## DyFeGe2 (dysprosium iron germanide) (space group #11)
DFT-r2SCAN results
per-atom electron population of the occupied Ge(4p) states: 2.9
normalized first moment of the occupied Ge 4p projected density of states about E_F: -3.46 eV

## Cr-Ru compound CrRu2 (space group #8)
DFT-r2SCAN results
Cr–Ru nearest-neighbor distance: 2.60 Å
Ru–Ru nearest-neighbor distance: 2.63 Å

## Eu2Sc2Ge2O (space group #139)
DFT-r2SCAN results
reflectance at 450 nm: 39 %
reflectance at 550 nm: 38 %
reflectance at 633 nm: 44 %
reflectance at 650 nm: 44 %

## KCrP2Se4S3 (space group #5)
r2SCAN+rVV10 shifted to the HSE06 gap results
n (λ = 589 nm, E nearly ⊥ ab): 2.51
n(589 nm) at 3° from the a axis: 2.72
index of refraction along b at a wavelength of 589 nm: 2.73

## LaY3S4 (space group Cmmm)
DFT-r2SCAN results
Bader volume averaged over La sites: 21.8 Å3
Bader volume averaged over Y sites: 15.6 Å3
Bader volume averaged over S sites: 27.2 Å3

## (H3O)(H2)Cl·2H2O (space group #9)
r2SCAN+rVV10 shifted to the HSE06 gap results
absorption threshold for vertical transitions at α = 1 μm⁻¹: 7.76 eV
computed onset energy in excess of the band gap E_g: 0.14 eV
absorption threshold for vertical transitions at α = 10 μm⁻¹: 8.02 eV
α_dir(589 nm): 0.00 per μm
η_max of an ideal 0.5 μm thick solar cell (direct transitions only): 0.0 %

## NiTeSe3 (space group #12)
DFT-r2SCAN results
⟨q_Bader⟩(Ni): 0.41 e
⟨q_Bader⟩(Te): 0.52 e
⟨q_Bader⟩(Se): -0.31 e

## VSe2 (vanadium selenide) (space group #11)
r2SCAN+rVV10 results
Bader volume averaged over V sites: 9.7 Å3
Bader volume averaged over Se sites: 26.3 Å3

## TaAu (space group P4/nmm)
DFT-r2SCAN results
ρλ along the worst axis: 14.6 ×10⁻¹⁶ Ω m²

## Sc4Ga2O (scandium gallium oxide) (space group #11)
DFT-r2SCAN results
per-atom electron population of the occupied O(2p) states: 4.9
normalized first moment of the occupied O 2p projected density of states about E_F: -6.17 eV

## Y-Rh-Au-Al compound Y2RhAu3Al4 (space group #115)
DFT-r2SCAN results
ρλ along the worst axis: 28.4 ×10⁻¹⁶ Ω m²

## Mg-Cr-Rh compound Mg3CrRh4 (space group #123)
r2SCAN + spin-orbit coupling results
MAE density: -0.49 MJ/m³
magnetic anisotropy energy (MAE): -0.35 meV per magnetic atom